Formula; Case; Functional; Remark; Quadrupole coupling C_Q of ¹⁷O [MHz]; Field-gradient asymmetry η
a-InGaZnO4 at a low density of 5.24 g/cm³; "O atom (neighbours Ga at 1.81 Å (which has 4 O), Zn at 1.99 Å (4 O), Zn at 2.05 Å (4 O), Zn at 2.06 Å (3 O); 2.8 Å from the defect) at an O vacancy holding one H (charge +1; as H on metal; the missing O was bonded to 1 Ga and 2 Zn; nearest metals Ga at 1.9 Å, Zn at 2.1 Å, Zn at 2.2 Å, Zn at 3.0 Å and Ga at 3.0 Å)"; r2SCAN; "such values missed their lab check; a learned potential made the glass; includes a lasting rearrangement of the glass"; -2.72; 0.80